Computed values

LAK on r²SCAN geometries gives an O atom (bonded to 2 Ga and 1 Zn; 3.49 Å from the defect) at interstitial H (charge -1; as a hydroxyl; nearest metals Ga at 2.3 Å, Ga at 2.6 Å, Ga at 2.7 Å, Zn at 3.0 Å and Ga at 3.2 Å) in amorphous Ga-Zn oxide (Ga:Zn = 5:1) (remark: such values missed their lab check; a learned potential made the glass; metals trap two of the electrons; includes a lasting rearrangement of the glass) a C_Q (e²qQ/h) of ¹⁷O of 4.46 MHz.

HSE06 on r²SCAN geometries predicts that an O atom (bonded to 3 In and 1 Zn; 2.88 Å from the defect) at an O vacancy (charge 0; the missing O was bonded to 3 In; nearest metals In at 1.6 Å, In at 2.0 Å, In at 2.4 Å, Zn at 3.1 Å and In at 3.5 Å) in In-Zn-O in the amorphous phase (In:Zn at. ratio 2:1) (remark: such values missed their lab check; a learned potential made the glass) has a C_Q (e²qQ/h) of ¹⁷O of -2.46 MHz.

r2SCAN predicts that an O atom (bonded to 4 Zn; 3.87 Å from the defect) at an O vacancy (charge 0; the missing O was bonded to 1 In and 3 Zn; nearest metals In at 1.7 Å, Zn at 1.8 Å, Zn at 2.1 Å, Zn at 2.5 Å and In at 3.3 Å) in In-Zn-O in the amorphous phase (In:Zn at. ratio 1:3) (remark: such values missed their lab check; a learned potential made the glass; it may ionize in a larger cell) has a C_Q (e²qQ/h) of ¹⁷O of 3.74 MHz and an EFG tensor asymmetry of 0.26.

HSE06 on r²SCAN geometries gives an O atom (bonded to 1 In and 2 Zn; 2.84 Å from the defect) at an O vacancy holding one H (charge -1; as H on metal; the missing O was bonded to 4 Zn; nearest metals Zn at 1.6 Å, Zn at 1.8 Å, Zn at 1.8 Å, Zn at 2.3 Å and Zn at 3.1 Å) in amorphous In-Ga-Zn oxide (In:Ga:Zn = 1:3:6) (remark: such values missed their lab check; a learned potential made the glass; metals trap two of the electrons, and in HSE06 such forms are almost never as stable as charge +1) a C_Q (e²qQ/h) of ¹⁷O of 5.31 MHz.

r2SCAN gives an O atom (bonded to 2 In and 2 Zn at 1.94 to 2.23 Å) in amorphous In-Zn oxide (In:Zn = 1:2) (defect-free, quenched sample 4) (remark: such values missed their lab check; a learned potential made the glass; the sign means little, as η is near 1) a C_Q (e²qQ/h) of ¹⁷O of 1.92 MHz and an EFG tensor asymmetry of 0.93.

r2SCAN predicts that an O atom (bonded to 2 In and 2 Zn; 2.41 Å from the defect) at interstitial H (charge -1; as a hydroxyl; nearest metals Zn at 2.4 Å, Zn at 2.7 Å, In at 2.7 Å, In at 2.9 Å and In at 2.9 Å) in amorphous InGaZnO_x (In/Ga/Zn molar ratio 3/1/1) (remark: such values missed their lab check; a learned potential made the glass; metals trap two of the electrons, and in HSE06 such forms are almost never as stable as charge +1; includes a lasting rearrangement of the glass) has a C_Q (e²qQ/h) of ¹⁷O of 2.59 MHz and an EFG tensor asymmetry of 0.79.

LAK on r²SCAN geometries gives an O atom (bonded to 1 In, 1 Ga and 1 Zn; 3.43 Å from the defect) at an O vacancy (charge 0; the missing O was bonded to 1 In and 2 Ga; nearest metals Ga at 1.5 Å, Ga at 1.7 Å, In at 2.7 Å, Ga at 3.3 Å and Zn at 3.6 Å) in amorphous InGaZnO_x (In/Ga/Zn molar ratio 3/2/1) (remark: such values missed their lab check; a learned potential made the glass) a C_Q (e²qQ/h) of ¹⁷O of 3.90 MHz.

HSE06 on r²SCAN geometries gives an O atom (bonded to 4 In; 2.58 Å from the defect) at interstitial H (charge +1; as a hydroxyl; nearest metals In at 2.5 Å, Ga at 2.5 Å, In at 2.6 Å, In at 2.7 Å and Zn at 2.8 Å) in amorphous InGaZnO_x (In/Ga/Zn molar ratio 3/1/2) (remark: such values missed their lab check; a learned potential made the glass) a C_Q (e²qQ/h) of ¹⁷O of -2.38 MHz.

r2SCAN predicts that an O atom (bonded to 3 Ga and 1 Zn; 2.46 Å from the defect) at an O vacancy (charge 0; the missing O was bonded to 1 In, 1 Ga and 1 Zn; nearest metals Ga at 1.5 Å, In at 1.6 Å, Zn at 2.2 Å, Ga at 3.3 Å and Ga at 3.6 Å) in amorphous InGaZnO_x (In/Ga/Zn molar ratio 1/4/1) (remark: such values missed their lab check; a learned potential made the glass; the sign means little, as η is near 1) has a C_Q (e²qQ/h) of ¹⁷O of -2.44 MHz and an EFG tensor asymmetry of 0.98.

HSE06 on r²SCAN geometries predicts that an O atom (bonded to 3 Ga; 3.73 Å from the defect) at interstitial H (charge +1; as a hydroxyl; nearest metals Ga at 2.4 Å, In at 2.6 Å, Ga at 2.7 Å, In at 2.7 Å and Ga at 2.8 Å) in In-Ga-O in the amorphous phase (In:Ga at. ratio 2:1) (remark: such values missed their lab check; a learned potential made the glass) has a C_Q (e²qQ/h) of ¹⁷O of 5.89 MHz.

r2SCAN predicts that an O atom (bonded to 4 In at 2.12 to 2.36 Å) in In2O3 with an amorphous structure (defect-free, quenched sample 7) (remark: such values missed their lab check; a learned potential made the glass) has a C_Q (e²qQ/h) of ¹⁷O of -3.09 MHz and an EFG tensor asymmetry of 0.66.

LAK on r²SCAN geometries predicts that an O atom (bonded to 3 Ga; 3.12 Å from the defect) at interstitial H (charge +1; as a hydroxyl; nearest metals Ga at 2.5 Å, Ga at 2.7 Å, Ga at 2.7 Å, In at 2.7 Å and Ga at 3.3 Å) in In-Ga-O in the amorphous phase (In:Ga at. ratio 1:2) (remark: such values missed their lab check; a learned potential made the glass) has a C_Q (e²qQ/h) of ¹⁷O of 6.19 MHz.

LAK on r²SCAN geometries predicts that an O atom (neighbours Zn at 2.00 Å (which has 5 O), In at 2.09 Å (6 O), In at 2.12 Å (6 O); 2.66 Å from the defect) at an O vacancy (charge +2; the missing O was bonded to 4 In; nearest metals In at 2.0 Å, In at 2.5 Å, In at 2.9 Å, In at 3.0 Å and Zn at 3.2 Å) in In-Zn-O in the amorphous phase (In:Zn at. ratio 5:1) (remark: such values missed their lab check; a learned potential made the glass; includes a lasting rearrangement of the glass) has a C_Q (e²qQ/h) of ¹⁷O of -2.05 MHz and an EFG tensor asymmetry of 0.73.

HSE06 on r²SCAN geometries gives an O atom (bonded to 2 In and 1 Ga at 1.83 to 2.21 Å) in In-Ga-O in the amorphous phase (In:Ga at. ratio 1:1) (defect-free, quenched sample 8) (remark: such values missed their lab check; a learned potential made the glass) a C_Q (e²qQ/h) of ¹⁷O of 4.70 MHz.

r2SCAN gives an O atom (bonded to 1 In and 2 Ga; 2.69 Å from the defect) at interstitial H (charge -1; as H on metal; nearest metals In at 1.9 Å, In at 1.9 Å, In at 2.8 Å, Ga at 3.0 Å and Ga at 3.1 Å) in amorphous InGaZnO_x (In/Ga/Zn molar ratio 2/3/1) (remark: such values missed their lab check; a learned potential made the glass; usually not the lowest form at this charge; includes a lasting rearrangement of the glass; the sign means little, as η is near 1) a C_Q (e²qQ/h) of ¹⁷O of 4.58 MHz and an EFG tensor asymmetry of 0.98.

HSE06 on r²SCAN geometries gives an O atom (bonded to 3 Ga; 3.24 Å from the defect) at interstitial H (charge +1; as a hydroxyl; nearest metals Ga at 2.3 Å, Ga at 2.6 Å, In at 2.7 Å, Ga at 2.8 Å and In at 3.0 Å) in amorphous InGaZnO_x (In/Ga/Zn molar ratio 1/2/1) (remark: such values missed their lab check; a learned potential made the glass) a C_Q (e²qQ/h) of ¹⁷O of 5.77 MHz.